K8BC7 (P2), far pair | CHGNet 0.3.0 (machine-learned potential) | interaction energy of the pair (negative for attraction): 0.082 eV